DFT results

Formula & Symmetry & Case & Functional & Remark & Result \\
\hline
Co2PtNi4 & Imm2 & (010) face, d_slab = 3.5 Å & AM05 & doubtful: it includes the strain energy of another functional's geometry & surface energy 2.85 J/m² \\
AgAlTe2 & I-42d & S substituting for Te, 1 in 16 & r2SCAN & - & substitution energy -0.70 eV \\
chromium monosilicide & P4/nmm & (100) face, d_slab = 10.5 Å & r2SCAN & doubtful & mean distance to the nearest neighbour 2.462 Å; distance between the film's outermost nuclei 9.332 Å; shortest distance between two atoms 2.425 Å \\
PbSnSTe & P21/m & - & TASK & - & calculated band gap 1.25 eV \\
Hf2Zr2S7Te & Pm & Se_S (site 3 of 7), 1 of 14 replaced & r2SCAN+D3(BJ) & - & density of states within about 0.4 eV of the Fermi level 0.134 states/eV per atom \\
LaCuIn3 & I4mm & - & WC & - & density of states within about 0.2 eV of the Fermi level 0.335 states/eV per atom \\
Ba2Ag4SnGe3 & P-4m2 & neutral Vac_Sn, calculated in a cell of 40 atoms & r2SCAN+SOC & - & density of states within about 0.4 eV of the Fermi level 0.493 states/eV per atom \\
SrAg2S2 & P-3m1 & (0001) face, d_slab = 20.7 Å & HSE06 & - & electron affinity 3.35 eV \\